Within AMSET without the carriers' screening of phonons (r2SCAN's bands fitted to HSE06's, with spin-orbit coupling), SrSn4Te5 (I4) (temperature: 600, bands: hse06, carriers: holes, doping: 19) is found to have an AMSET-calculated hole mobility μh at 600 K of 68 cm² V⁻¹ s⁻¹, an AMSET-calculated p-type mobility at 600 K along the axis with the second-highest mobility of 67 cm² V⁻¹ s⁻¹, a ratio of POP to total scattering rate for holes in the pristine crystal at T = 600 K of 93 %, a Fröhlich scattering rate for holes in the pristine material at 600 K of 89.8 per ps, an AMSET carrier mobility at a p-type doping level of 10¹⁹ cm⁻³ and T = 600 K of 66 cm² V⁻¹ s⁻¹ and an AMSET electrical conductivity at 600 K for a hole concentration of 10¹⁹ cm⁻³ of 106 S/cm.

CaTaSbO6 (P312) was studied in HSE06, where its theoretical VBM–CBM gap equals 4.8 eV.

Within r²SCAN, Hf3RuOs2 (Cmmm) is found to have a ρph(300 K) along the best-conducting direction (r2SCAN) of 4.59 μΩ·cm.

Within G₀W₀@r2SCAN, YMgSeS (Cmcm) (start: r²SCAN) is found to have a τe at 2 eV (G₀W₀) of 3.5 fs, a G₀W₀ IMFP for 2 eV electrons of 1.3 nm and a G₀W₀ IMFP for 5 eV electrons of 0.6 nm.